cubic LuFe₄P₁₂ (Im-3) | r2SCAN | net magnetic moment μ: 0.0 μB/atom
NaBO2 (P63/m) | r2SCAN | net magnetic moment μ: 0.0 μB/atom